At the r2SCAN level, monoclinic Ba2CaO8P2 (#12) shows a formation energy per atom of -3.09 eV atom⁻¹. According to r2SCAN, tetragonal AuCaScZn (#99) has a compression modulus of 64 GPa. At the r2SCAN+U+rVV10 shifted to the HSE06 gap level, monoclinic Br8Fe3 (#12) shows a static refractive index n(0) of 2.05, an optical permittivity ε_opt of 4.19, a n(589 nm) of 2.21, a long-wavelength Δn of 0.179, a double refraction for 589 nm light of 0.276 and an optical absorption edge at 1 μm⁻¹ (direct transitions only) of 2.83 eV. According to r2SCAN, cubic bismuth platinate (Bi2Pt2O7) (#227) has a modulus of elasticity in shear of 82.7 GPa, a modulus of elasticity of 218 GPa, a Poisson's ratio (μ) of 0.32, a density of 10.8 g/cc, a bulk modulus (K) of 199 GPa and a universal anisotropy of 0.10. According to r2SCAN+rVV10, cubic Cl6GdLiRb2 (#225) has a formation energy per atom of -2.46 eV atom⁻¹. At the r2SCAN+rVV10 shifted to the HSE06 gap level, triclinic C10H9BrO5 (#2) shows an optical absorption edge at 1 μm⁻¹ (direct transitions only) of 3.78 eV, a calculated absorption onset relative to the band gap of 0.11 eV, an optical absorption edge at 10 μm⁻¹ (direct transitions only) of 3.88 eV, a direct contribution to the absorption coefficient at 589 nm of 0.00 per μm and a η_max of an ideal 0.5 μm thick solar cell (direct transitions only) of 0.3 %. According to r2SCAN, tetragonal HfTi4Zn (#123) has an average Bader volume of Hf of 23.5 Å3, an average Bader volume of Ti of 15.6 Å3 and an average Bader volume of Zn of 19.5 Å3. According to r2SCAN+rVV10, monoclinic Bi6Y5Zr (#12) has an average interband contribution to Im(ε) in the 800–2500 nm range of 9.3.